[r2SCAN] lithium barium thallium antimonide LiBaTlSb₂ (space group I4̄m2, tetragonal), with the lattice vectors of LiBaInSb₂: average nearest-neighbor distance = 3.095 angstrom, avg. NN distance at the Tl site (8 neighbors) = 3.075 angstrom
[PBEsol] Sb2Te5 (space group Fdd2): electron band mass = 0.34 mₑ
[HSE06] intermetallic ScTiZr₆Cu₄ (space group I4mm, tetragonal): average volume per atom = 19 Å³/atom
[SOGGA11-X] CsAlSi (space group P-6m2): average volume per atom = 33 Å³/atom
[r2SCAN] strontium lead selenide SrPb₂Se₃ (space group P3̄m1, trigonal): unit cell dimension a = 4.399 angstrom, c-axis length = 10.78 angstrom, D_calc = 6.791 g/cm^3, average nearest-neighbor distance = 3.108 angstrom
[evGW0@r²SCAN] zinc telluride, [110]–[001] shear strain: +4.5%: calculated VBM–CBM gap = 2.4 eV [observed: unstrained ZnTe (F-43m): band gap 2.26 eV (bulk)]
[PBEsol] GeSi₂W₃ (space group P4/mmm, tetragonal) (remark: without LO-TO splitting): ω_max(Γ) = 284 cm^-1
[r²SCAN+D4] At₂Mg (space group P4₂/nmc, tetragonal): average volume per atom = 44 Å³/atom
[r2SCAN] CoFeHfMn₂Si₄Zr (space group P2, monoclinic): density of states N(E) averaged over approximately EF ± 0.4 eV = 0.512 states/eV per atom, spin polarisation near the Fermi level = 4.34 %, highest zone-center phonon frequency of the computed cell = 510.2 cm^-1, largest single-site spin moment (m_max) = 2.943 Bohr magnetons, formation energy referenced to the C222 phases of Mn₂Fe₂HfZrSi₄ and Mn₂Co₂HfZrSi₄ = -34.35 meV/atom
[r2SCAN] ZnTiF6 (space group Fm-3m), +3% biaxial strain in the (001) plane, other dimensions held: calculated VBM–CBM gap = 4.8 eV
[SCAN+rVV10] strontium niobium oxide Sr₂NbO₄ (space group I4/mmm, tetragonal), with the lattice vectors of Ba₂NbO₄: density of states N(E) averaged over approximately EF ± 0.2 eV = 0.469 states/eV per atom
[HSE06] intermetallic YCu₂Ga₂ (space group I4/mmm, tetragonal): formation energy per atom = -0.4 eV/atom
[HSE06] cadmium zinc tungsten arsenide CdZn₂WAs₄ (space group I4̄2m, tetragonal): formation energy per atom = 0.1 eV/atom
[B3PW91] GeHKO₂ (space group Cmcm, orthorhombic): calculated VBM–CBM gap = 5.3 eV
[LAK] gallium aluminum nitride GaAl₅N₆ (space group P31m, trigonal) (remark: doubtful: it includes the strain energy of another functional's geometry): formation energy per atom = -1.5 eV/atom
[r²SCAN-L] intermetallic Mg₂CoZn₂Cu (space group C2/m, monoclinic): average volume per atom = 15 Å³/atom
[BEEF-vdW] rubidium potassium gold antimonide RbKAuSb (space group P2₁/m, monoclinic) (remark: doubtful): harmonic mean of the directional hole effective masses = 1.674 mₑ
[AM05] Ir2Cu2Ni (space group C2/m): net spin moment = 0.0 Bohr magnetons per atom
[r2SCAN] AgCuTl2S4 (space group I-42m) (remark: without LO-TO splitting): ω_max(Γ) = 291 cm^-1
[PBEsol] titanium nickel silicide TiNiSi₄ (space group P4/mmm, tetragonal), ε_biax = -1.6% in the (100) plane: average volume per atom = 14 Å³/atom
[rev-vdW-DF2] Co₂SbSiY (space group I4mm, tetragonal): net spin moment = 0.2 Bohr magnetons per atom
[r2SCAN] intermetallic TiCu₄ (space group I4/m, tetragonal): average volume per atom = 12 Å³/atom
[MACE-MPA-0 (machine-learned potential)] B7N5As2 (space group I-4m2) (remark: doubtful: it relaxed to a cell whose proportions differ from the given one's by over 8%; without LO-TO splitting): ω_max(Γ) = 1070 cm^-1
[MACE-MPA-0 (machine-learned potential)] GeO₅ScY (space group C2/c, monoclinic): formation energy per atom = -3.0 eV/atom
[HSE06] S₃SeWZr (space group P3m1, trigonal) (remark: doubtful: it includes the strain energy of another functional's geometry): formation energy per atom = -1.0 eV/atom
[SevenNet-l3i5 (machine-learned potential)] BaHKO (space group P4/nmm, tetragonal): average volume per atom = 22 Å³/atom
[r2SCAN] NiAuSn (space group I4/mmm), +1.5% uniaxial strain along [100]: lowest optical-branch frequency at the BZ center (negative for an imaginary mode) = 50.43 cm^-1
[PBEsol+DMFT] YMo5 (space group P4/mmm), on the lattice of ScMo5: largest long-lived d-shell local moment in the paramagnetic state = 0.119 Bohr magnetons, largest instantaneous d-electron local moment = 1.776 Bohr magnetons, quasiparticle mass enhancement = 1.099
[PET-OMat-S (machine-learned potential)] BaBr₄I₄Sr₃ (space group Pm, monoclinic): bulk elastic modulus = 26 GPa
[PBEsol+U] 2H-CuO₂Y, uniaxial strain ∥ [0001]: -0.8%: average volume per atom = 15 Å³/atom
[BEEF-vdW] lanthanum yttrium oxide La₃YO (space group Pm3̄m, cubic): highest zone-center phonon frequency of the computed cell = 258.7 cm^-1, formation energy referenced to the Pm3̄m phases of La₄O and Y₄O = -29.96 meV/atom, ν_VRH = 0.273, longitudinal sound velocity vl (polycrystalline) = 3.808 km/s, speed of sound (shear waves, polycrystal) = 2.129 km/s, elastic Debye temperature θD = 231.5 K
[HSE06+BSE] Sr3SeO6 (space group R-3), on the lattice of Ba3SeO6: Eb (lowest direct exciton) = 1.506 eV